{"compound": "alpha-aluminum(III) oxide", "space_group": "R-3c", "system": "W substitutional on Al, spin-polarized, total moment 1 μB at charge state +2 and 2 μB at charge state +1", "method": "r2SCAN", "remark": "a lower state was found; such values missed their lab check", "ΔE_rel at q = +2, initial geometry q = +1 [eV]": 1.13, "electron–phonon coupling strength (Huang–Rhys factor) in charge state +2, from the geometry of charge state +1": 14, "effective mode energy in charge state +2, one-dimensional +2/+1 configuration coordinate [meV]": 71, "ΔE_rel at q = +1, initial geometry q = +2 [eV]": 1.17, "electron–phonon coupling strength (Huang–Rhys factor) in charge state +1, from the geometry of charge state +2": 15, "effective mode energy in charge state +1, one-dimensional +2/+1 configuration coordinate [meV]": 68}
{"compound": "clean GaN(10-10)", "system": "band of the torsion of CH3 bonded to N (one mode per cell) at the reacting site after the step Hf(NMe2)4 → Hf(NMe2)3* + NMe2*, lateral cell size 1.0 nm²", "method": "r2SCAN+rVV10", "remark": "the product may have lower forms", "harmonic vibrational frequency [1/cm]": 384}
{"compound": "iridium monosilicide (IrSi)", "space_group": "Pnma", "system": "Ag substitutional on Ir, Δμi ≤ 0 and vacancy E_f ≥ 0 as the only bounds on the rich limits, no limits from other compounds", "method": "optB86b-vdW on r2SCAN geometries", "remark": "not checked against measurements", "dissolution energy of Ag from bulk Ag (Ir-rich) [eV]": 1.31, "dissolution energy of Ag from bulk Ag (Si-rich) [eV]": 0.01}
{"compound": "AP-stacked heterobilayer of GaSe-structured AlSe over PtSe2 with the AbC BaaB stacking sequence", "system": "atomic planes listed from the bottom, A/B/C for anions, layers strained to share one in-plane unit cell", "method": "rev-vdW-DF2", "remark": "not checked against measurements", "calculated Eg [eV]": 1.2}
{"compound": "a-InGaZnO4 (6.9 OH/nm²)", "system": "band of the umbrella of CH3 bonded to C (mixed with the wag of CH2 bonded to C and N; 2 modes per cell) at the reacting site before the step O-H* + O-SiH2(NEt2)* → (O)2SiH2* + HNEt2 (earlier: SiH2(NEt2)2 binds at O-H and loses NEt2 as HNEt2), lateral cell size 1.2 nm²", "method": "r2SCAN+rVV10", "remark": "such values missed their lab check in r2SCAN+rVV10; one small patch, and a learned potential made the glass", "harmonic vibrational frequency of the band's lowest mode [1/cm]": 1384, "position of the band's highest-lying mode in the harmonic approximation [1/cm]": 1391}
{"compound": "one Y atom on free-standing monolayer 1T-PtSe2 with two Se vacancies, one in each face and as close as they can be", "method": "r2SCAN+rVV10", "remark": "not checked against measurements; a trap on the path costs more to leave; leaving the opening costs more", "through-sheet diffusion barrier from where the atom lands [eV]": 0.49}
{"compound": "amorphous In-Ga-Zn oxide (In:Ga:Zn = 3:1:1)", "system": "In atom (bonded to 5 O; to 6 O without the defect; 3.79 Å from the defect) at interstitial H (charge -1; as H on metal; nearest metals Zn at 1.7 Å, In at 1.8 Å, Zn at 2.8 Å, Ga at 3.1 Å and In at 3.2 Å)", "method": "LAK on r2SCAN geometries", "remark": "such values missed their lab check, which had only other elements; a learned potential made the glass; usually not the lowest form at this charge", "nuclear quadrupole interaction constant C_Q(¹¹⁵In) [MHz]": 200}
{"compound": "Si(100) 2×1 with both atoms of every dimer bearing one F", "system": "etch step (*Si)CF3 + F(g) → *Si• + CF4(g) (F• breaking the last C-Si back bond, from the C side; once the site has reacted with 2 F2; C in place of the reacting Si atom), lateral cell area of 1.18 nm²", "method": "rev-vdW-DF2//r2SCAN+rVV10", "remark": "not checked against measurements", "pre-reaction adsorption energy, negative for a bound state [eV]": -0.44, "net reaction energy including product desorption, relative to the separated reactants [eV]": -3.40}
{"compound": "4H-SiC(11-20) dosed from the pristine state to 14.9 adsorbed HCl per nm²", "system": "lateral cell area of 1.07 nm²", "method": "HSE06//r2SCAN+rVV10", "remark": "a rebuilt layer, which a real surface needn't reach; r2SCAN+rVV10 missed its lab check on level shifts", "valence band maximum of the slab's upper half relative to vacuum [eV]": -7.75, "CBM of the slab's upper half vs. vacuum [eV]": -3.75}
{"compound": "elemental tantalum (Ta)", "space_group": "Im-3m", "system": "randomly distributed substitutional Mo on Ta sites, c = 6.0/100 per lattice site", "method": "r2SCAN on PBEsol geometries", "estimated relative weight of Ta states in the Fermi-level PDOS [%]": 96, "estimated relative weight of Mo states in the Fermi-level PDOS [%]": 4}
{"compound": "bare Ir(111)", "system": "O atom (bonded to N) of intact adsorbed Co(CO)3(NO), coverage 0.98 per nm²", "method": "r2SCAN+rVV10", "remark": "at best metastable, as a reacted form is lower", "O–N bond length [Å]": 1.14, "height relative to the topmost heavy atom of the surface before adsorption [Å]": 5.0}
{"compound": "amorphous ternary oxide containing gallium and zinc in a mole ratio of 2 to 1", "system": "Zn atom (bonded to 4 O; 3.50 Å from the defect) at interstitial H (charge -1; as a hydroxyl; nearest metals Ga at 2.5 Å, Zn at 2.6 Å, Ga at 2.7 Å, Zn at 2.7 Å and Zn at 2.9 Å)", "method": "r2SCAN", "remark": "such values missed their lab check; a learned potential made the glass; metals trap two of the electrons; includes a lasting rearrangement of the glass", "⁶⁷Zn quadrupole coupling constant (C_Q) [MHz]": 10.7, "quadrupolar asymmetry parameter ηQ": 0.37}
{"compound": "amorphous ternary oxide containing gallium and zinc in a mole ratio of 1 to 1", "system": "O atom (bonded to 2 Ga and 1 Zn at 1.81 to 1.95 Å) (the lower in coupling of 2 such), quenched sample no. 4, free of defects", "method": "r2SCAN", "remark": "such values missed their lab check; a learned potential made the glass; the sign means little, as η is near 1", "oxygen-17 quadrupolar coupling C_Q [MHz]": -4.47, "quadrupolar asymmetry parameter ηQ": 0.92}
{"compound": "OH-terminated amorphous HfO2 (6.7 OH nm⁻²)", "system": "surface O atom (bonded to Hf, and to C of the adsorbate; accepting an H bond from O; 1.4 Å below the adsorbate-free surface's top heavy atom) beside reacted CF2 (turned into CHF2 (with H from the slab, on Hf and O)), θ = 0.84 nm⁻²", "method": "r2SCAN on r2SCAN+rVV10 geometries", "remark": "one small patch, and a learned potential made the glass; other products may be lower", "ground-state partial charge on O from Bader analysis [e]": -1.28, "Q_Bader of O (final state, incl. core-hole charge) [e]": -0.72}
{"compound": "CH3CH2OH* dissociation to CH2CH2OH* + H* on C2H5/Ru(0001) with 4.9 C2H5 species/nm²", "system": "simulation cell of 1.02 nm² in the surface plane", "method": "harmonic transition-state theory on optB88-vdW//rev-vdW-DF2", "remark": "the same calculation in rev-vdW-DF2 missed its lab check on clean surfaces' barriers; the layer has a lower arrangement that the search missed; the search may have missed a lower arrangement of the layer", "decadic logarithm of the forward rate coefficient in s⁻¹ at 200 °C": 2.1, "decadic logarithm of the forward rate coefficient in s⁻¹ at 300 °C": 3.8, "decadic logarithm of the forward rate coefficient in s⁻¹ at 400 °C": 5.0, "log10 of the reverse rate coefficient in s⁻¹ per surface site at 300 °C, for unit coverages of the reacting species": 5.9, "decadic logarithm of the reactive sticking coefficient at 300 °C in the absence of blocking by the layer": -7.6}
{"compound": "HCO adsorbed on silicon-terminated Mo3Si(110) after deposition of 17.7 at./nm² of silicon", "system": "simulation cell of 1.35 nm² in the surface plane", "method": "rev-vdW-DF2", "remark": "the surface itself rearranges; the search may have missed a lower arrangement of the layer", "q_ads (Bader) [e]": -1.82, "Δφ on adsorption [eV]": -0.15, "highest unscaled harmonic adsorbate frequency ω_max [1/cm]": 2943}
{"compound": "Si monovacancy near the SiO2/Si(001) interface (model 3)", "system": "3.4 Å into Si from interface 1, 4-fold Si-coordinated site", "method": "HSE06", "remark": "one site in one model", "net spin magnetic moment in charge state -2 [μ_B]": 0.00, "closest Si–Si distance across the vacancy at charge -2 [Å]": 3.37}
{"compound": "gas-phase reaction Ru(C2H5)Cp(CO)2 + SiH3NHSiH3 → Ru(N(SiH3)2)Cp(CO)2 + C2H6", "system": "second reactant: a molecular model of an imide bridge; surface modeled: silicon nitride", "method": "ωB97M-V//ωB97X-D3(BJ)", "remark": "not checked against measurements; one step's saddle wasn't found in DFT", "enthalpy of the singlet transition state for step 1 of 2 relative to the separated reactants at 298 K [kJ mol⁻¹]": 188.4}
{"compound": "α-quartz GeO2", "space_group": "P3121", "system": "Mn on Ge's site", "method": "DD-RSH-CAM", "remark": "this method missed its lab check on levels", "emission FWHM at 300 K for electron capture in charge state 0 [eV]": 0.96}
{"compound": "single Ta adatom at a close-packed step on the Rh(100) surface", "method": "transition-state theory on r2SCAN+rVV10 with PBEsol's prefactor", "remark": "this method missed its lab check on barriers; the program warned about an electronic state; the slab's magnetism may be an artefact", "k_terrace per path for hopping (T = 25 °C) [s⁻¹]": 2.5e-12, "k_terrace per path for hopping (T = 100 °C) [s⁻¹]": 1.6e-07, "k_terrace per path for hopping (T = 250 °C) [s⁻¹]": 0.048, "k_terrace per path for hopping (T = 400 °C) [s⁻¹]": 52}
{"compound": "amorphous InGaZnO_x (In/Ga/Zn molar ratio 3/2/1)", "system": "O atom (bonded to 1 In, 2 Ga and 1 Zn; 2.84 Å from the defect) at an O vacancy holding two H (charge 0; as two H on metals; the missing O was bonded to 1 In and 2 Ga; nearest metals Ga at 2.1 Å, In at 2.1 Å, Ga at 2.4 Å, Ga at 3.2 Å and In at 3.7 Å)", "method": "r2SCAN", "remark": "not checked against measurements; a learned potential made the glass; with the core hole its sign may differ", "initial-state O 1s core-level shift (CLS) from the mean O binding energy in the defect-free film [eV]": 0.71, "initial-state O 1s core-level binding energy shift relative to the same atom in the defect-free structure [eV]": 0.07}
{"compound": "amorphous ZnSnO3", "system": "reaction Sn-O + H2O → Sn-OH + H-O of one molecule with one Sn-O bond, at one 2.15 Å bond picked for a low transition state, with the attacked Sn bonded to 6 O, and the leaving O to 2 Sn and 1 Zn at angles of 102° and 103° to the bond", "method": "PBE0-D3(BJ) on r2SCAN+rVV10 geometries", "remark": "a learned potential made the glass", "calculated electronic gap of the cell at k = 0 before the gas molecule enters [eV]": 3.13, "calculated Eg(Γ) of the cell in the reactant complex [eV]": 3.23}
{"compound": "amorphous In-Ga-Zn oxide (In:Ga:Zn = 1:1:2)", "system": "Ga atom (bonded to 5 O; 3.32 Å from the defect) at an O vacancy (charge +2; the missing O was bonded to 4 In; nearest metals In at 2.3 Å, In at 2.4 Å, In at 2.4 Å, Zn at 2.8 Å and In at 3.3 Å)", "method": "r2SCAN", "remark": "not checked against measurements; a learned potential made the glass; includes a lasting rearrangement of the glass; without the cell's charged background, about 0.2 eV higher per unit of positive charge; with the core hole its sign may differ", "initial-state Ga 1s core-level shift (CLS) from the mean Ga binding energy in the defect-free film [eV]": 0.35, "initial-state Ga 1s core-level binding energy shift relative to the same atom in the defect-free structure [eV]": 0.20}
{"compound": "interstitial O near the interfaces of HfO2 over SiO2 on Si(110)", "system": "1.1 Å inside amorphous SiO2 from interface 1 between SiO2 and the upper (110) surface of Si, coordinated by 2 Si (q = 0) or 2 Si (q = -2)", "method": "HSE06", "remark": "one site in one model; its rebonding leaves an atom further out short of a bond; the defect moves or rebonds away from this site; this method missed its lab check", "effective Hubbard correlation energy U of the defect at charge -1 [eV]": -4.27}